Compound; Symmetry; Theory; Remark; net magnetization [μ_B/atom]
BCTi2; Cmcm; r²SCAN; -; 0.00
BaAc2CdO5; I4/mcm; r²SCAN; -; 0.00
Sc2NiPd; Fm-3m; r²SCAN; -; 0.00
AgSn4Te4I; P3m1; r2SCAN+rVV10; -; 0.00
Ag3Al2Y; P6/mmm; r²SCAN; -; 0.00
CsHg2; Imma; r²SCAN; -; 0.00
calcium scandate; Pnma; r²SCAN; -; 0.00
ScF3; Pm-3m; GGA-PBEsol; -; 0.00
KNa2Se4Ta; I-42m; r²SCAN; -; 0.00
CaS2Sn; P4/mmm; vdW-DF3-opt2; -; 0.00
Pr3Pt2; R-3; r2SCAN+rVV10; 4f moments left out; 0.00
LiRhSr2; Fm-3m; GGA-PBEsol; -; 0.00
ThSnTe; P4/nmm; r2SCAN+rVV10; -; 0.00
lithium tungsten oxide; P21/c; r²SCAN; -; 0.00
SbTeTh; Immm; rev-vdW-DF2; -; 0.00
Ba6Pd2Si; P-62m; GGA-PBEsol; -; 0.00
Cd2CuGaTe4; I-42m; r2SCAN+rVV10; -; 0.00
KSi2BO6; I41/a; r2SCAN+rVV10; -; 0.00
Pb4Rh; I422; r²SCAN; -; 0.00
Cd6Nb6O19Se2; I-42d; r²SCAN; -; 0.00
NaLiSO4; I-4; HSE; -; 0.00
Br6Cs3Sb; Fm-3m; r2SCAN+rVV10; -; 0.00
BaTl2Sb; P4/mmm; GGA-PBEsol; -; 0.00
Mn2NaSbSe; P4mm; r²SCAN; -; 0.00